DFT results

| Compound | Symmetry | Case | Method | Distance from the Pb atom to its nearest neighbour, Te (charge -2) [Å] | Displacement of the Pb atom from the lattice site (charge -2) [Å] |
|---|---|---|---|---|---|
| 2H-MoTe₂ | No. 194 | Pb_Mo | HSE06 | 2.95 | 0.11 |